BeZn2SeTe2 [P3m1], (11-20) facet, slab thickness = 4.1 Å
functional: DFT (PBEsol)
IP: 5.6 eV

In2AlN2As [Imm2], (100) facet, slab thickness = 5.5 Å
functional: r2SCAN+SOC
IP: 5.3 eV

Li6NCl3 [P-3m1], (11-20) facet, slab thickness = 3.6 Å
functional: TASK
IP: 2.8 eV

NiTaO4 [I4_1md], (110) facet, slab thickness = 11.6 Å
functional: r2SCAN+rVV10
IP: 7.7 eV